Simulation summary

formula, symmetry, system, method, remark, result
gas-phase dissociation SnH2Et2 → SnH2Et + C2H5, -, -, PBE0-D3(BJ)//ωB97X-D3(BJ), not checked against measurements, D_0 2.62 eV
amorphous In-Ga-Zn oxide (In:Ga:Zn = 5:1:6), -, "O atom (bonded to 4 In; 2.32 Å from the defect) at interstitial H (charge +1; as a hydroxyl; nearest metals Zn at 2.3 Å, Zn at 2.5 Å, In at 2.5 Å, In at 2.7 Å and In at 2.9 Å)", HSE06 on r²SCAN geometries, such values missed their lab check; a learned potential made the glass, ¹⁷O quadrupole coupling C_Q (eQV_zz/h) 1.92 MHz
gas-phase electron-impact dissociative ionization SiOClBr + e⁻ → O⁺ + SiClBr + 2e⁻, -, -, r²SCAN-D4//ωB97X-D3(BJ), not checked against measurements, thermodynamic threshold (T = 0 K) 19.30 eV
the reaction cyclo[C(CH)CHCHCHCH]* + O* → cyclo[C(C)CHCHCHCH]* + OH* on Rh(211), -, -, r²SCAN+rVV10//rev-vdW-DF2, the same calculation in rev-vdW-DF2 missed its lab check; the slab's lower magnetic state isn't used, activation energy relative to the separately adsorbed reactants 0.82 eV
free-standing (01-11) film of 6 cation layers cut from hexagonal (P-3m1) La2O3, -, "indices based on a 3.9 × 3.9 × 6.1 Å unit cell, 2×1 supercell, coverage of 5 H2O per 55 Å² on each side", r²SCAN+rVV10, not checked against measurements; sensitive to the arrangement of H; the k-mesh can miss a band edge, average bulk-based EA of the two surfaces 1.63 eV
amorphous Si42C10O64 cell representing H-free SiOC with 9 at.% C, -, "reaction Si-O + HCl → Si-Cl + H-O of one molecule with one Si-O bond, one representative site, d(Si–O) = 1.67 Å, ∠Si–O–Si = 131°, attacked Si bound to 3 O + 1 C, leaving O to 2 Si", r²SCAN on r²SCAN+rVV10 geometries, "barely checked against measurements; the glass is a bond-switching model; probably about 0.2 eV too low, to judge by coupled cluster on molecules", transition-state energy relative to the gas-phase molecule and pristine glass 1.90 eV; reaction barrier measured from the molecule's most stable state beside the bond 2.21 eV
Cl⁻ production by DEA to gas-phase BCl3(NH3) with BCl2(NH3) as the neutral fragment, -, -, r²SCAN-D4//ωB97X-D3(BJ), not checked against measurements, thermodynamic threshold (T = 0 K) 1.23 eV
non-crystalline In–Ga–Zn oxide with [In]:[Ga]:[Zn] = 1:3:2, -, "Ga atom (neighbours O at 1.83, 1.83, 1.83 and 1.89 Å; nearest metal Zn at 2.82 Å; 3.97 Å from the defect) at interstitial H (charge +1; as a hydroxyl; nearest metals Zn at 2.2 Å, Zn at 2.4 Å, Ga at 2.4 Å, Zn at 2.5 Å and Zn at 2.5 Å)", HSE06 on r²SCAN geometries, such values missed their lab check; a learned potential made the glass, C_Q (e²qQ/h) of ⁷¹Ga 10.7 MHz; EFG asymmetry parameter η 0.37
the gas-phase dissociative ionization e⁻ + SiCl2(OEt) → SiCl(OEt)⁺ + Cl + 2 e⁻, -, -, r²SCAN-D4//ωB97X-D3(BJ), not checked against measurements, thermodynamic threshold (T = 0 K) 11.69 eV
"CO2(ads) on bare cubic-phase TaN(100), distorted", -, 0.65 intact molecules per nm², vdW-DF2, "the same calculation in r2SCAN+rVV10 missed its lab check; the clean slab has a lower form in this method; the thin slab distorts; the surface is metastable, as it has a lower form; a bond of the surface opens", "E_slab+ads − E_slab − E_ads,free -1.63 eV"
the aqueous cleavage of the Si-O bond of SiF2-O in the ring SiF2O(SiH2O)4 (a cluster model of SiO2) by acid hydrolysis with H3O⁺, -, "3 further explicit waters, etchant at 1 mol/L, associative path", LC-ωPBE-D3(BJ)/SMD//B3LYP-D4, "this method missed its lab check; probably too high, as the hydronium must stay beside the bond", "ΔG(INT3, adduct) vs. separated reactants at 25 °C 71.0 kJ mol⁻¹; free energy of the Si–O bond-breaking transition state TS4 relative to the isolated reactants at 25 °C 78.8 kJ mol⁻¹; Gibbs free energy of the product complex relative to the separated reactants at 25 °C 53.3 kJ mol⁻¹"
amorphous In-Ga mixed oxide with a molar In-to-Ga ratio of 3:1, -, "O atom (neighbours Ga at 1.81 Å (which has 4 O), In at 2.12 Å (5 O), In at 2.16 Å (5 O); 3.39 Å from the defect) at an O vacancy (charge 0; the missing O was bonded to 4 In; nearest metals In at 1.9 Å, In at 2.1 Å, In at 2.3 Å, In at 3.0 Å and Ga at 3.2 Å)", LAK on r²SCAN geometries, such values missed their lab check; a learned potential made the glass; it may ionize in a larger cell, ¹⁷O quadrupole coupling C_Q (eQV_zz/h) 4.85 MHz; EFG asymmetry parameter η 0.26
gas-phase dissociative ionization e⁻ + (CH2SiH2)3 → C3H11Si3⁺ (SMILES [CH]1[SiH2]C[SiH2]C[SiH2]1) (rearranged) + H + 2 e⁻, -, "parent molecule: 1,3,5-trisilacyclohexane", B2GP-PLYP-D3(BJ)//ωB97X-D3(BJ), not checked against measurements, thermodynamic threshold (T = 0 K) 9.98 eV
isolated neutral Be–Fe diatomic system, -, "lowest-energy electronic solution found, classical scattering integral over the repulsive part of the pair potential, energy as ECM", scalar-relativistic CCSD(T), "not checked against measurements; less sure, as one determinant describes the pair poorly", transport cross section at 100 eV 1.64 Å²; transport cross section at 300 eV 0.881 Å²; transport cross section at 1000 eV 0.366 Å²; transport cross section at 3000 eV 0.145 Å²
a Si dangling bond (backed by three C) near the interface of nitrided SiO2 on the polar faces of 4H-SiC, -, "0.7 Å into the 4H-SiC from interface 1, the Si face, (0001), of 4H-SiC against nitrided SiO2, total charge +1, reaction: Si-H + H in a bond of the channel → bare Si + H2", r²SCAN, one path at one site in one model; the bonds that change differ from those named; the same calculation in HSE06 missed its lab check, "Ea,fwd 0.59 eV; reverse barrier 1.09 eV; reaction energy -0.50 eV"
ordered Ge0.25Si0.75, P-4m2, "point defect Zr_{Si}, ordered alloy, 2g site coordinated by 2 Si and 2 Ge (mean distance 2.38 Å), elemental reservoirs", HSE06, a hybrid suits this metal reservoir poorly; not checked against measurements, formation energy (EF = Eg/2) 2.01 eV; favoured charge state with the Fermi energy at the middle of the band gap 0.00 e; defect formation energy at the valence band maximum (q = 0) 2.01 eV
non-crystalline In–Ga–Zn oxide with [In]:[Ga]:[Zn] = 4:2:3, -, "In atom (neighbours O at 2.05, 2.09, 2.12, 2.21 and 2.36 Å; nearest metal Ga at 3.34 Å; 2.26 Å from the defect) at an O vacancy (charge +1; the missing O was bonded to 3 In; nearest metals In at 1.9 Å, In at 2.2 Å, In at 2.3 Å, Ga at 3.0 Å and Zn at 3.1 Å)", r²SCAN, not checked against measurements; a learned potential made the glass; it may ionize in a larger cell; this method's Ga and In couplings were 30 to 70% too small in two measured radicals; the isotropic part lacks core polarization; this form is never the stable one in HSE06, isotropic hyperfine constant A_iso of ¹¹⁵In 324 MHz; ¹¹⁵In hyperfine coupling tensor principal component (smallest in magnitude) 309 MHz; ¹¹⁵In A-tensor principal value (middle by absolute value) 312 MHz; largest-magnitude principal value of the ¹¹⁵In hyperfine tensor 352 MHz
Pca2_1 HfO2 (001) slab in vacuum (6 cation layers), -, "polarization along c, per 26 Å² cell: 2 H2O on each side, 1 H⁺ removed from the positive side and added to the negative side", r²SCAN+rVV10, not checked against measurements; sensitive to the arrangement of H; the k-mesh can miss a band edge, electron affinity from the bulk CBM at the positive polar surface 1.09 eV; bulk-based EA of the negatively polarized surface 0.32 eV
beta-Ga2O3, C2/m, "point defect N_{i}, lowest-energy configuration for each charge state", r²SCAN, not checked against measurements, charge-state transition level (0/1-) referenced to the VBM 1.85 eV; pressure coefficient of the energy separation from the VBM up to the (0/-1) level -7 meV/GPa; rate of change with pressure of EC − ET for the (0/-1) level 52 meV/GPa
a free-standing (111) film of 3 cation layers cut from polar orthorhombic (Pca21) Hf0.5Zr0.5O2, -, "polar axis c, Hf and Zr in alternate planes, 1×2 cell, with 1 × (O²⁻ added on the positive face and O²⁻ taken off on the negative face) per 91 Å² cell", r²SCAN+rVV10, not checked against measurements, "surface energy σ (mean of both faces) 1.57 J m⁻²; energy difference E − Em (m: bulk monoclinic P21/c phase) 779.5 meV per cation; polymorph energy of the bulk from which the slab was cut, measured from the monoclinic (P21/c) bulk 38.7 meV per cation; per-pair energy of adding charges to the surfaces of the bare film (negative means energetically favourable) -0.272 eV; vacuum level (VL) offset of the +P face with respect to the −P face 0.16 eV; IP − IP_bare (each from the bulk valence band edge and averaged over both faces) -0.13 eV"
amorphous InGaZnO4, -, "O atom (bonded to 2 In, 1 Ga and 1 Zn at 1.86 to 2.33 Å), quenched structure 2, no defects", LAK on r²SCAN geometries, such values missed their lab check; a learned potential made the glass, ¹⁷O quadrupole coupling C_Q (eQV_zz/h) 1.58 MHz
the gas-phase dissociative electron attachment e⁻ + GaMe(hfac) → Ga(hfac) + CH3⁻, -, hfac: hexafluoroacetylacetonato, B2GP-PLYP-D3(BJ)//ωB97X-D3(BJ), not checked against measurements, thermodynamic threshold (T = 0 K) 1.37 eV
gas-phase reaction Mo(CO)5(CNMe) → Mo(CO)5 + CNMe, -, CNMe: methyl isocyanide, a collision-limit estimate on ωB97M(2)//PBE0-D3(BJ), not checked against measurements, "maximum possible log10 k∞ at 200 °C, k∞ in s⁻¹ -2.4; maximum possible log10 k∞ at 300 °C, k∞ in s⁻¹ 1.2; maximum possible log10 k∞ at 400 °C, k∞ in s⁻¹ 3.8"
the aqueous reaction Si(NH2)2(NHSiH3)2 + H2O → NH3 + Si(OH)(NH2)(NHSiH3)2, -, "undissociated molecules at 1 mol/L in pure water, no explicit solvent", LC-ωPBE-D3(BJ)/SMD//B3LYP-D4, checked against only a few measurements, ΔG of reaction (25 °C) -47.0 kJ mol⁻¹
gas-phase dissociation In(MeCp)Me2⁺ → In(MeCp)Me⁺ + CH3, -, -, ωB97M-V//ωB97X-D3(BJ), not checked against measurements, dissociation energy (T = 0 K) 1.10 eV
"calcium- and silicon-codoped wurtzite AlN, with 16.7% and 16.7% of cation sites occupied, respectively", -, "(0001) growth plane, -1% biaxial strain, disorder represented by a single quasi-random Al32Ca8Si8N48 supercell", r²SCAN+rVV10, not checked against measurements, c-axis longitudinal acoustic velocity with piezoelectric stiffening 9.86 km/s
Pd2CaGe2, I4/mmm, r2SCAN lattice parameters and atomic positions, LAK + Boltzmann transport with a constant mean free path, the same calculation in r2SCAN missed its lab check, "295 K Hall concentration (unsigned, from the mean Hall coefficient) 10.1 ×10²² cm⁻³; 295 K Hall mobility per nm of MFP 0.556 cm2/V·s"
HfF4(100) carrying one additional HfF4 formula unit, -, "reaction Hf* + 4 F* + 4 Sn(acac)2(g) → Hf(acac)4(g) + 4 SnF(acac)(g) at the added Hf atom (originally bonded to 6 F), A = 1.52 nm² per surface cell", HSE06-D3(BJ)//r²SCAN+rVV10, r2SCAN+rVV10 missed its lab check on which materials etch, overall ΔE per removed atom 0.83 eV
P-doped stepped Mo(321) (one substitutional dopant in the top plane), -, -, rev-vdW-DF2, -, h_P above the clean-surface top atomic plane -0.04 Å; off-site displacement of P 0.08 Å; nearest-neighbor P–Mo distance 2.54 Å; q_Bader(P) -0.89 e; greatest distance moved by a host atom 0.13 Å
ring-C6 adsorbed on Ru(10-15), -, ring-C6: a ring of bare carbon atoms, optB88-vdW//rev-vdW-DF2, the same calculation in rev-vdW-DF2 missed its lab check, formation energy referenced to gas-phase CH4 and H2 9.54 eV
near-interfacial V_O defect (neighbor substitution: 2 Hf → 2 La) in the all-amorphous HfO2/In3GaZn2O8 heterostructure, -, "d_int = 0.1 Å (in a-HfO2, from interface #1)", HSE06, one site in one model; this method missed its lab check, "Fermi-contact term A_iso for O-17, atom of highest spin density, q = +1 -72.5 MHz"
a free-standing (001) film of 6 cation layers cut from brookite (Pbca) TiO2, -, "indexed on a 9.2 × 5.4 × 5.1 Å cell, with 2 × (O added as a peroxide) on each face per 50 Å² cell", r²SCAN+rVV10, not checked against measurements, expansion (+) or contraction (−) of the 1–2 cation layer spacing relative to bulk (numbering starts at the face with the higher vacuum level) 0.8 %; expansion (+) or contraction (−) of the 2–3 cation layer spacing relative to bulk (numbering starts at the face with the higher vacuum level) -0.1 %; expansion (+) or contraction (−) of the 3–4 cation layer spacing relative to bulk (numbering starts at the face with the higher vacuum level) 0.1 %; expansion (+) or contraction (−) of the 4–5 cation layer spacing relative to bulk (numbering starts at the face with the higher vacuum level) -0.3 %; expansion (+) or contraction (−) of the 5–6 cation layer spacing relative to bulk (numbering starts at the face with the higher vacuum level) 1.1 %